First-principles data

LDA gives Ni3Li [Pmm2] an E_MCA (positive: easy axis, negative: easy plane) of 0.005 meV per atom, a magnetocrystalline anisotropy energy density (positive for an easy axis) of 0.081 MJ/m³, an orbital moment m_orb of the most strongly magnetic element of 0.031 μB, a Poisson's ratio (Voigt–Reuss–Hill average) of 0.321, a speed of sound (longitudinal, polycrystalline) of 5.894 km s⁻¹ and a v_t (polycrystal) of 3.027 km s⁻¹.